Q: What does HSE06 on r2SCAN geometries give for a Ga atom (bonded to 4 O; 3.06 Å from the defect) at an O vacancy holding one H (charge +1; as H on metal; the missing O was bonded to 3 Ga; nearest metals Ga at 1.7 Å, Ga at 1.9 Å, Ga at 2.5 Å, Ga at 3.1 Å and Ga at 3.5 Å) in amorphous Ga2O3 (a-Ga2O3) (remark: such values missed their lab check; a learned potential made the glass)?
A: The quadrupole coupling C_Q of ⁷¹Ga is 28.5 MHz.

Q: What does HSE06 on r2SCAN geometries give for a Ga atom (bonded to 4 O; 3.10 Å from the defect) at an O vacancy (charge +2; the missing O was bonded to 1 In, 1 Ga and 2 Zn; nearest metals Zn at 2.1 Å, Zn at 2.3 Å, In at 2.5 Å, Zn at 3.0 Å and Ga at 3.1 Å) in non-crystalline InGaZnO4 formed by cooling at 3 kelvin per picosecond (remark: such values missed their lab check; a learned potential made the glass; includes a lasting rearrangement of the glass)?
A: The quadrupole coupling C_Q of ⁷¹Ga is -22.1 MHz.

Q: What does r2SCAN meta-GGA give for a Ga atom (bonded to 4 O; 3.71 Å from the defect) at an O vacancy (charge 0; the missing O was bonded to 2 In and 1 Ga; nearest metals Ga at 1.6 Å, In at 1.9 Å, In at 2.6 Å, Zn at 2.7 Å and Zn at 2.9 Å) in amorphous In-Ga-Zn-O (In:Ga:Zn = 2:1:1) (remark: such values missed their lab check; a learned potential made the glass)?
A: The quadrupole coupling C_Q of ⁷¹Ga is -19.6 MHz and the field-gradient asymmetry η is 0.28.

Task: estimate the HSE06 on r2SCAN geometries result for a Ga atom (bonded to 4 O; 3.62 Å from the defect) at interstitial H (charge +1; as a hydroxyl; nearest metals Zn at 2.4 Å, Zn at 2.4 Å, Zn at 2.6 Å, Zn at 2.8 Å and Zn at 2.8 Å) in amorphous Ga-Zn oxide (Ga:Zn = 1:5) (remark: such values missed their lab check; a learned potential made the glass; includes a lasting rearrangement of the glass).
Answer: quadrupole coupling C_Q of ⁷¹Ga 19.4 MHz

Task: estimate the LAK on r2SCAN geometries result for a Ga atom (bonded to 5 O at 1.82 to 2.19 Å) in amorphous oxide of In and Ga in the atomic ratio 2:1 (undefected host, quenched structure no. 1) (remark: such values missed their lab check; a learned potential made the glass).
Answer: quadrupole coupling C_Q of ⁷¹Ga 24.8 MHz

Task: estimate the LAK on r2SCAN geometries result for a Ga atom (bonded to 5 O; 3.94 Å from the defect) at an O vacancy holding one H (charge -1; as H on metal; the missing O was bonded to 2 Ga and 2 Zn; nearest metals Ga at 1.4 Å, Ga at 1.7 Å, Ga at 2.1 Å, Ga at 3.0 Å and Ga at 3.6 Å) in amorphous Ga-Zn oxide (Ga:Zn = 5:1) (remark: such values missed their lab check; a learned potential made the glass; metals trap two of the electrons, and in HSE06 such forms are almost never as stable as charge +1; the sign means little, as η is near 1).
Answer: quadrupole coupling C_Q of ⁷¹Ga 13.8 MHz

Q: What does LAK on r2SCAN geometries give for a Ga atom (bonded to 4 O; 2.75 Å from the defect) at an O vacancy holding one H (charge +1; as H on metal; the missing O was bonded to 1 In and 3 Ga; nearest metals Ga at 1.8 Å, In at 2.0 Å, Ga at 2.5 Å, Ga at 2.7 Å and Ga at 3.0 Å) in amorphous oxide of In and Ga in the atomic ratio 1:1 (remark: such values missed their lab check; a learned potential made the glass)?
A: The quadrupole coupling C_Q of ⁷¹Ga is -17.4 MHz.

Task: estimate the r2SCAN meta-GGA result for a Ga atom (bonded to 5 O; 3.46 Å from the defect) at interstitial H (charge -1; as H on metal; nearest metals Ga at 1.5 Å, In at 3.0 Å, In at 3.0 Å, Ga at 3.1 Å and Ga at 3.2 Å) in amorphous oxide of In and Ga in the atomic ratio 1:2 (remark: such values missed their lab check; a learned potential made the glass; usually not the lowest form at this charge).
Answer: quadrupole coupling C_Q of ⁷¹Ga -23.0 MHz and field-gradient asymmetry η 0.35

Task: estimate the r2SCAN meta-GGA result for a Ga atom (bonded to 4 O; 3.42 Å from the defect) at an O vacancy holding one H (charge +1; as H on metal; the missing O was bonded to 3 In and 1 Ga; nearest metals In at 1.9 Å, In at 2.5 Å, In at 2.6 Å, Ga at 2.7 Å and Zn at 3.0 Å) in amorphous In-Ga-Zn-O (In:Ga:Zn = 1:2:1) (remark: such values missed their lab check; a learned potential made the glass; includes a lasting rearrangement of the glass; the sign means little, as η is near 1).
Answer: quadrupole coupling C_Q of ⁷¹Ga -11.8 MHz and field-gradient asymmetry η 0.99

Q: What does r2SCAN meta-GGA give for a Ga atom (bonded to 4 O at 1.82 to 1.89 Å) in amorphous In-Ga-Zn oxide (In:Ga:Zn = 1:1:2) (defect-free, quenched sample 5) (remark: such values missed their lab check; a learned potential made the glass)?
A: The quadrupole coupling C_Q of ⁷¹Ga is 17.0 MHz and the field-gradient asymmetry η is 0.38.

Q: What does LAK on r2SCAN geometries give for a Ga atom (bonded to 5 O; to 6 O without the defect; 3.44 Å from the defect) at interstitial H (charge -1; as H on metal; nearest metals Ga at 1.6 Å, Ga at 2.0 Å, Ga at 2.4 Å, In at 3.1 Å and Ga at 3.2 Å) in amorphous oxide of In and Ga in the atomic ratio 1:5 (remark: such values missed their lab check; a learned potential made the glass; usually not the lowest form at this charge)?
A: The quadrupole coupling C_Q of ⁷¹Ga is 25.5 MHz.

Task: estimate the r2SCAN meta-GGA result for a Ga atom (bonded to 4 O; 3.94 Å from the defect) at interstitial H (charge +1; as a hydroxyl; nearest metals Ga at 2.5 Å, In at 2.5 Å, In at 2.6 Å, Ga at 2.7 Å and In at 2.8 Å) in amorphous In-Ga-Zn-O (In:Ga:Zn = 4:2:3) (remark: such values missed their lab check; a learned potential made the glass).
Answer: quadrupole coupling C_Q of ⁷¹Ga 14.4 MHz and field-gradient asymmetry η 0.62

Task: estimate the HSE06 on r2SCAN geometries result for a Ga atom (neighbours O at 1.83, 1.83, 1.85 and 1.91 Å; nearest metal In at 3.00 Å; 2.47 Å from the defect) at interstitial H (charge +1; as a hydroxyl; nearest metals Ga at 2.3 Å, Zn at 2.5 Å, Ga at 2.5 Å, Ga at 2.5 Å and Zn at 2.8 Å) in amorphous In-Ga-Zn-O (In:Ga:Zn = 1:4:1) (remark: such values missed their lab check; a learned potential made the glass).
Answer: quadrupole coupling C_Q of ⁷¹Ga 27.4 MHz and field-gradient asymmetry η 0.60

Q: What does LAK on r2SCAN geometries give for a Ga atom (bonded to 4 O; 3.69 Å from the defect) at interstitial H (charge -1; as H on metal; nearest metals Zn at 1.6 Å, In at 2.1 Å, Ga at 2.4 Å, Ga at 3.1 Å and Ga at 3.2 Å) in amorphous In-Ga-Zn-O (In:Ga:Zn = 1:3:2) (remark: such values missed their lab check; a learned potential made the glass; usually not the lowest form at this charge; includes a lasting rearrangement of the glass)?
A: The quadrupole coupling C_Q of ⁷¹Ga is -15.5 MHz.

Q: What does LAK on r2SCAN geometries give for a Ga atom (neighbours O at 1.80, 1.85, 1.85 and 1.87 Å; nearest metal Ga at 2.93 Å; 3.14 Å from the defect) at interstitial H (charge +1; as a hydroxyl; nearest metals Zn at 2.3 Å, Ga at 2.4 Å, Ga at 2.8 Å, Zn at 3.0 Å and Zn at 3.1 Å) in amorphous oxide of Ga and Zn in the atomic ratio 1:2 (remark: such values missed their lab check; a learned potential made the glass; includes a lasting rearrangement of the glass; the sign means little, as η is near 1)?
A: The quadrupole coupling C_Q of ⁷¹Ga is 9.2 MHz and the field-gradient asymmetry η is 0.92.

Task: estimate the LAK on r2SCAN geometries result for a Ga atom (bonded to 4 O at 1.81 to 1.90 Å) (the higher in coupling of 2 such) in amorphous In-Ga-Zn-O (In:Ga:Zn = 2:2:1) (undefected host, quenched structure no. 1) (remark: such values missed their lab check; a learned potential made the glass).
Answer: quadrupole coupling C_Q of ⁷¹Ga 16.8 MHz

Task: estimate the LAK on r2SCAN geometries result for a Ga atom (bonded to 4 O at 1.84 to 1.90 Å) in amorphous In-Ga-Zn-O (In:Ga:Zn = 3:1:1) (undefected host, quenched structure no. 2) (remark: such values missed their lab check; a learned potential made the glass).
Answer: quadrupole coupling C_Q of ⁷¹Ga -13.7 MHz

Q: What does HSE06 on r2SCAN geometries give for a Ga atom (bonded to 4 O; 3.68 Å from the defect) at an O vacancy holding one H (charge -1; as H on metal; the missing O was bonded to 2 In and 1 Ga; nearest metals Ga at 1.8 Å, In at 2.2 Å, In at 2.4 Å, Ga at 3.4 Å and Zn at 3.5 Å) in amorphous In-Ga-Zn-O (In:Ga:Zn = 3:1:2) (remark: such values missed their lab check; a learned potential made the glass; it may ionize in a larger cell; metals trap two of the electrons, and in HSE06 such forms are almost never as stable as charge +1)?
A: The quadrupole coupling C_Q of ⁷¹Ga is -15.2 MHz.

Task: estimate the r2SCAN meta-GGA result for a Ga atom (bonded to 5 O at 1.90 to 1.98 Å) in amorphous oxide of In and Ga in the atomic ratio 3:1 (undefected host, quenched structure no. 2) (remark: such values missed their lab check; a learned potential made the glass).
Answer: quadrupole coupling C_Q of ⁷¹Ga 12.2 MHz and field-gradient asymmetry η 0.04